First-principles data

## interface-adjacent O vacancy for o-Hf₀.₅Zr₀.₅O₂(100) on a-Al₂O₃, 2.1 Å into the orthorhombic Hf0.5Zr0.5O2 from interface 1, at a site bonded to 2 Hf + 1 Zr
DFT-HSE06 results
remark: one site in one model; this method missed its lab check
ε_vert(+2 → +1) − E_VBM(orthorhombic Hf₀.₅Zr₀.₅O₂): 5.28 eV
reorganization energy in the final charge state, q = +2 → +1: 1.17 eV
ε_vert(+1 → +2) − E_VBM(orthorhombic Hf₀.₅Zr₀.₅O₂): 2.85 eV
reorganization energy in the final charge state, q = +1 → +2: 1.26 eV
mass-weighted structural difference between the equilibrium geometries in charge states +2 and +1: 3.6 amu^½ Å